{"formula": "Br₆Cs₂Li₂Sr", "sg": "C2/m", "xc": "r2SCAN+rVV10", "CBM effective mass [m_0]": 0.39}
{"formula": "PrAlO3", "sg": "Pm-3m", "xc": "r²SCAN", "CBM effective mass [m_0]": 0.42}
{"formula": "B₁₂H₁₂Rb₂", "sg": "Fm-3", "xc": "r²SCAN", "CBM effective mass [m_0]": 0.57}
{"formula": "C₃H₁₀Cd₂N₂Se₂", "sg": "Cmc2₁", "xc": "r2SCAN+rVV10", "CBM effective mass [m_0]": 0.55}
{"formula": "Ca₂N₂Ni", "sg": "I4/mmm", "xc": "r²SCAN", "CBM effective mass [m_0]": 3.70}
{"formula": "Al₂AuCuTe₄", "sg": "Pmn2₁", "xc": "r2SCAN+rVV10", "CBM effective mass [m_0]": 0.16}
{"formula": "Cr₂PuRb₃Se₆", "sg": "C2/m", "xc": "r2SCAN+rVV10", "CBM effective mass [m_0]": 1.80}
{"formula": "Cd₃KNaO₄", "sg": "Cm", "xc": "r²SCAN", "CBM effective mass [m_0]": 0.26}
{"formula": "Na3Rh2VSe6", "sg": "C2/m", "xc": "r²SCAN", "CBM effective mass [m_0]": 2.60}
{"formula": "AlC₃NH₈Cl₂", "sg": "P-1", "xc": "r2SCAN+rVV10", "CBM effective mass [m_0]": 1.10}
{"formula": "Ga₂S₃", "sg": "Cm", "xc": "r2SCAN+rVV10", "CBM effective mass [m_0]": 0.38}
{"formula": "AgGe₂S₁₄Y₆", "sg": "P1", "xc": "r²SCAN", "CBM effective mass [m_0]": 16.00}
{"formula": "FeBeSi", "sg": "Fdd2", "xc": "r²SCAN", "CBM effective mass [m_0]": 2.70}
{"formula": "KBeCl3", "sg": "C2/m", "xc": "r2SCAN+rVV10", "CBM effective mass [m_0]": 0.44}
{"formula": "Fr2PoO3", "sg": "P-3", "xc": "r2SCAN+rVV10", "CBM effective mass [m_0]": 1.10}
{"formula": "CaCl₄Mg", "sg": "P2/m", "xc": "r2SCAN+rVV10", "CBM effective mass [m_0]": 0.62}